DFT results

According to transition-state theory on optB88-vdW//r2SCAN+rVV10, the reaction [C4H9S]* + Hf(OiPr)4 → OiPr* + [C4H9S]Hf(OiPr)3 (Hf(OiPr)4 = tetraisopropoxohafnium) at a full inhibitor layer of butanethiol (bound by BuSH → C4H9S* + ½ H2; 6.1 per nm²) on bare W(110) slab (1.48 nm² periodic slab, gas held at 10 Pa) (remark: not checked against measurements; a surface atom is drawn up, over an unknown barrier; an inhibitor lifts off the surface, over an unknown barrier; from a constrained structure, not a true saddle; with estimated vibrations) has a log10 k_fwd (k_fwd in s⁻¹, adsorbed reactant) at 250 °C of -81.4.

At the r2SCAN+rVV10 level, the reaction HfCl4 → HfCl3* + Cl* at a full inhibitor layer of methanethiol (bound by MeSH + OH* → CH3S* + H2O; 3.3 per nm²), less one molecule per cell, on amorphous HfO2 with 6.7 OH per nm² (1.19 nm² cell) (remark: one patch of a glass that a learned potential made) shows a qB(reacting O, TS) from Bader charge analysis of -1.41 e and a qB(reacting Cl, TS) from Bader charge analysis of -0.74 e.